rev-vdW-DF2 run on adsorbed CH2C(C)CH2 on Ru(10-15) finished: net Bader charge on the adsorbate = -0.76 e, work function change on adsorption (one adsorbate per 1.35 nm²) = -0.21 eV, highest harmonic wavenumber of the adsorbate = 3060 cm-1
rev-vdW-DF2 run on MoF6 adsorbed on Si-terminated tetragonal MoSi2(112) precovered with 19.4 Mo per nm², 1.24 nm² cell (remark: the surface itself rearranges; the layer rearranges into a lower form than its reference; an adsorbed state may be short-lived) finished: net Bader charge on the adsorbate = -1.89 e, work function change on adsorption = 1.32 eV, highest harmonic wavenumber of the adsorbate = 607 cm-1
r2SCAN+rVV10 run on SiBr4 adsorbed on bare NiAl(110), coverage 1.08 per nm², intact (remark: at best metastable, as a reacted form is lower in r2SCAN+rVV10) finished: net Bader charge on the adsorbate = -0.04 e, work function change on adsorption = -0.27 eV
rev-vdW-DF2 run on adsorbed SiHN(CH3)2 on Mo(321) finished: net Bader charge on the adsorbate = -0.52 e, work function change on adsorption (one adsorbate per 1.11 nm²) = -0.68 eV, highest harmonic wavenumber of the adsorbate = 2996 cm-1